Crystal	System	Method	Remark	Result
gaseous ScCl2(SMe)	name: dichloro(methanethiolato)scandium	ωB97M-V//ωB97X-D3(BJ)	-	proportion of S 3p character in the vertically ionised molecular orbital 80 %; proportion of Sc 3d character in the vertically ionised molecular orbital 10 %; proportion of H 1s character in the vertically ionised molecular orbital 5 %; rms radius of the hole orbital for vertical ionization 1.5 Å
gaseous Sb(SH)3	name: tris(sulfanyl)antimony	ωB97M-V//ωB97X-D3(BJ)	-	proportion of S 3p character in the vertically ionised molecular orbital 70 %; proportion of Sb 5p character in the vertically ionised molecular orbital 18 %; proportion of Sb 5s character in the vertically ionised molecular orbital 9 %; rms radius of the hole orbital for vertical ionization 2.3 Å
gaseous Ge(SH)3	name: tris(sulfanyl)germanium	ωB97M-V//ωB97X-D3(BJ)	-	proportion of S 3p character in the vertically ionised molecular orbital 51 %; proportion of Ge 4p character in the vertically ionised molecular orbital 28 %; proportion of Ge 4s character in the vertically ionised molecular orbital 18 %; rms radius of the hole orbital for vertical ionization 2.2 Å
gaseous Sc(SH)3	name: tris(sulfanyl)scandium	ωB97M-V//ωB97X-D3(BJ)	-	proportion of S 3p character in the vertically ionised molecular orbital 89 %; proportion of Sc 3d character in the vertically ionised molecular orbital 8 %; rms radius of the hole orbital for vertical ionization 1.4 Å
gaseous Y(SMe)3	name: tris(methanethiolato)yttrium	ωB97M-V//ωB97X-D3(BJ)	-	proportion of S 3p character in the vertically ionised molecular orbital 86 %; proportion of H 1s character in the vertically ionised molecular orbital 6 %; proportion of Y 4d character in the vertically ionised molecular orbital 5 %; rms radius of the hole orbital for vertical ionization 1.9 Å
gaseous Et2S2	name: diethyl disulfide	ωB97M-V//ωB97X-D3(BJ)	-	proportion of S 3p character in the vertically ionised molecular orbital 85 %; proportion of C 2p character in the vertically ionised molecular orbital 8 %; rms radius of the hole orbital for vertical ionization 1.8 Å
gaseous YCl2(SH)	name: dichloro(sulfanyl)yttrium	ωB97M-V//ωB97X-D3(BJ)	-	proportion of S 3p character in the vertically ionised molecular orbital 89 %; proportion of Y 4d character in the vertically ionised molecular orbital 8 %; rms radius of the hole orbital for vertical ionization 1.4 Å
gaseous CrS2	name: chromium disulfide	ωB97M-V//ωB97X-D3(BJ)	spin-contaminated	proportion of S 3p character in the vertically ionised molecular orbital 84 %; proportion of Cr 3d character in the vertically ionised molecular orbital 10 %; portion of the vertically ionised orbital falling outside the shells occupied in the free atoms 4 %; rms radius of the hole orbital for vertical ionization 2.0 Å
gaseous InH2(SMe)	name: dihydrido(methanethiolato)indium	ωB97M-V//ωB97X-D3(BJ)	-	proportion of S 3p character in the vertically ionised molecular orbital 85 %; proportion of In 5p character in the vertically ionised molecular orbital 7 %; proportion of H 1s character in the vertically ionised molecular orbital 5 %; rms radius of the hole orbital for vertical ionization 1.5 Å
gaseous ZnMe(SMe)	name: (methanethiolato)(methyl)zinc	ωB97M-V//ωB97X-D3(BJ)	-	proportion of S 3p character in the vertically ionised molecular orbital 92 %; proportion of H 1s character in the vertically ionised molecular orbital 5 %; rms radius of the hole orbital for vertical ionization 1.5 Å